DD-RSH-CAM gives H incorporated on the Te sublattice in hexagonal MoTe2 (remark: this method missed its lab check) a transition level above valence band (+1/0) of 0.21 eV, a transition level below conduction band (+1/0) of 0.93 eV, a transition level above valence band (0/-1) of 0.66 eV and a transition level below conduction band (0/-1) of 0.48 eV.
HSE06 on r2SCAN geometries gives an O atom (bonded to 3 Zn; 3.31 Å from the defect) at an O vacancy (charge +2; the missing O was bonded to 4 Zn; nearest metals Zn at 2.4 Å, Zn at 2.5 Å, Zn at 2.5 Å, Zn at 2.6 Å and Zn at 2.8 Å) in amorphous oxide of In and Zn in the atomic ratio 1:3 (remark: such values missed their lab check; a learned potential made the glass; the sign means little, as η is near 1) a quadrupole coupling C_Q of ¹⁷O of 4.68 MHz.
ωB97M-V//ωB97X-D3(BJ) gives gaseous TiMeCl2 (name: dichloro(methyl)titanium) a Ti 3d share of the extra electron's orbital in the relaxed anion of 89 %, a Cl 3p share of the extra electron's orbital in the relaxed anion of 4 %, a share of the extra electron's orbital in the relaxed anion that lies outside the free atoms' occupied shells of 5 % and a root-mean-square radius of the extra electron's orbital in the relaxed anion of 1.1 Å.
HSE gives an N vacancy near the interface of a Si3N4 layer on the polar faces of Al0.25Ga0.75N (0.8 Å into Al0.25Ga0.75N from interface 2, N-face Al0.25Ga0.75N (000-1) / Si3N4, mixed 3 Ga, 1 Si coordination) (remark: one site in one model; a metastable level; this method missed its lab check; includes rebonding) a vertical level above valence band of Al0.25Ga0.75N (charge +2 to +1) of 2.01 eV, a relaxation energy after the vertical transition (charge +2 to +1) of 1.52 eV and a mass-weighted displacement ΔQ between the charge states (+2/+1) of 4.8 amu^½ Å.
r2SCAN ΔSCF on r2SCAN+rVV10 geometries gives a Cl atom (bonded to Mo, and to Al and 2 Ru of the surface) of intact adsorbed MoO2Cl2 on bare RuAl (110) substrate (at a coverage of 1.00/nm²) (remark: its lab check passed, but had no case like this; partly dissociated, with a bond stretched by over 18%; at best metastable, as a reacted form is lower) a core-level Cl 2p3/2 binding energy (from the Fermi level, calibrated to one measured line) of 199.20 eV.
transition-state theory on optB88-vdW//r2SCAN+rVV10 predicts that the reaction O-H* + Hf(NMe2)4 → O-Hf(NMe2)3* + HNMe2 (Hf(NMe2)4 = tetrakis(dimethylamido)hafnium) at a full inhibitor layer of acetylacetone (enol) (bound by Hacac + OH* → C5H7O2* + H2O; 3.1 per nm²), less one molecule per cell, on amorphous Ta2O5 with 4.7 OH per nm² (1.27 nm² cell, gas at 10 Pa) (remark: not checked against measurements; one patch of a glass that a learned potential made; other bonds change too; the slab has a lower form; with estimated vibrations) has a log10 of the net rate per site in s⁻¹, ignoring competing reactions (150 °C) of 4.1, a log10 of the net rate per site in s⁻¹, ignoring competing reactions (250 °C) of 4.1 and a log10 of the net rate per site in s⁻¹, ignoring competing reactions (350 °C) of 4.0.
ωB97M-V/C-PCM//B3LYP-D4 gives the aqueous cleavage of the Si-O bond of SiF-O at a corner of the cage Si4O6, whose other corners bear H (a cluster model of SiO2) by OH⁻ (3 added explicit waters, c(etchant) = 1 mol/L, along the associative path) (remark: this method missed its lab check) a Gibbs energy barrier at 25 °C (largest rise from the reactants or any minimum reached first) of 41.2 kJ/mol and a log10 of the Eyring rate per bond in s⁻¹ (25 °C, 1 mol/L of etchant) of 5.6.
r2SCAN+rVV10 predicts that N2H4 adsorption on hydroxylated hexagonal La2O3(0001), OH coverage 10.0 nm⁻² (molecular adsorbate, areal density 0.83 nm⁻²) (remark: distant slab atoms move, so it may depend on the cell's size; one of several forms of this termination; the surface is metastable, as it has a lower form; a bond of the surface opens) has a net Bader charge on the adsorbate of 0.01 e and a vacuum level shift on adsorption of -0.15 eV.